Computed values

Sr23ThHfTe7O48 (P-1) / r2SCANh / net spin moment: 0.00 μ_B/atom
Pd3Tl (Pmm2) / r²SCAN / G: 37 GPa / elastic modulus (E): 102 GPa
α-tin(II) telluride / r2SCAN+rVV10 / calculated electronic band gap: 0.24 eV [expt.: SnTe (NaCl type, Fm-3m): band gap 0.18 eV (at L)]
Ti5Re21Si3 (R3m) / r²SCAN / bulk modulus K: 311 GPa
AgRh2Te4 (C2/m) / r2SCAN+rVV10 / calculated density: 8.12 g/cc / formation energy with respect to competing phases: 75 meV per atom / cohesive energy Ec: 3.88 eV atom⁻¹ / DOS at EF: 0.38 per eV per atom
Ba3Hf2TaNbO12 (Cmmm) / HSE06 / volume: 14.3 A^3/atom
Zn2AuO3 (P2/m) / r²SCAN / formation energy per atom: -0.88 eV atom⁻¹
Ba5La3Sb6 (P1) / r2SCAN+rVV10 / formation energy per atom: -1.36 eV atom⁻¹
Zr22TaNbO24N16 (Pm) / r2SCANh / calculated fundamental gap including spin–orbit effects: 1.24 eV / calculated density: 5.31 g/cc / formation energy with respect to competing phases: 56 meV per atom
Ti3Sn4OsO16 (Pmmm) / r2SCAN+rVV10 / largest atomic magnetic moment: 0.94 Bohr magnetons / μ0M: 0.00 T / FM stabilisation energy against the most favourable competing order: -84 meV per magnetic atom
GeNb2Mo2S8 (Cmce) / r2SCAN+rVV10 / G: 48 GPa / elastic modulus (E): 117 GPa
CuInZrSe2S (P-3m1) / r2SCAN+rVV10 / calculated density: 5.69 g/cc / formation energy with respect to competing phases: 188 meV per atom / cohesive energy Ec: 4.42 eV atom⁻¹ / DOS at EF: 0.45 per eV per atom
LuTi5Pt5AuGe6 (Cm) / r²SCAN / calculated density: 10.26 g/cc / formation energy with respect to competing phases: 44 meV per atom / cohesive energy Ec: 5.51 eV atom⁻¹
ordered ErW0.125Mo0.875O3 (P-1) / r2SCAN+U / volume: 12.1 A^3/atom
CsSn15Te15I (P1) / r2SCAN+rVV10 / net spin moment: 0.00 μ_B/atom
Na3FeCrV3O12 (Ia-3) / r²SCAN / volume: 11.6 A^3/atom
Li4MgIn2GeTe2S6 (P2) / r2SCAN+rVV10 / calculated electronic band gap: 1.48 eV
β-sulphur trioxide (100) / r²SCAN / E_surf: 0.03 J m-2
CoNi7Si8 (20-1) (P-1), without spin polarization / r²SCAN / E_surf: 2.09 J m-2
K29Li3Si32 (R-3) / r2SCAN+rVV10 / calculated density: 1.75 g/cc / formation energy with respect to competing phases: 16 meV per atom / cohesive energy Ec: 3.06 eV atom⁻¹
iron(III) antimonate (11-1) (P2/c), slab: large / the study of adsorption in HSE06 (starting from r2SCAN's structures) / OH adsorption energy (HSE06): 1.41 eV
LaCu3 (Immm) / r2SCAN+rVV10 / calculated density: 8.03 g/cc / formation energy with respect to competing phases: 39 meV per atom / cohesive energy Ec: 4.27 eV atom⁻¹ / DOS at EF: 0.70 per eV per atom
PtSnS (Pca21) / HSE06 / calculated direct gap Eg^dir: 1.22 eV / calculated fundamental gap including spin–orbit effects: 1.05 eV
Ti39S40 (Cm) / PBEsol / formation energy per atom: -1.62 eV atom⁻¹
Al7Cr3Te14 (P-3), species: Te, start: crystal / r2SCAN+rVV10 / theoretical mass loss on complete release of Te: 83.8 %
RbSc2Ti3N6 (P-3m1) / r²SCAN / formation energy per atom: -1.72 eV atom⁻¹
Ac3GeS2 (001) (Immm) / r²SCAN / work function Φ: 1.87 eV
YRhGe2 (Cmcm) / r²SCAN / bulk modulus K: 116 GPa
YTeCl (Pnma) / a learned potential, on slabs that it relaxed and DFT didn't / mean surface energy γ of the equilibrium morphology (slabs relaxed by ML force field, not by DFT): 0.26 J m-2 / percentage area of the dominant form in the equilibrium habit, from slabs optimised with a machine-learned interatomic potential and not DFT: 47 % / equilibrium morphology flatness from MLFF-optimised slabs without DFT re-optimisation: 2.01 / elongation of the equilibrium crystal shape from slabs relaxed with a machine-learned potential rather than DFT: 1.61 / Wulff particle sphericity Ψ (surface slabs relaxed by a machine-learning force field, not DFT): 0.77
BeGa2Al2O7 (P21) / r²SCAN / formation energy per atom: -2.66 eV atom⁻¹
PdRuO4 (Cmmm), (021) surface / r²SCAN / E_surf: 1.24 J m-2
TiMnOs2 (Fm-3m) / r²SCAN / calculated density: 14.24 g/cc / formation energy with respect to competing phases: 114 meV per atom / cohesive energy Ec: 6.38 eV atom⁻¹ / DOS at EF: 0.57 per eV per atom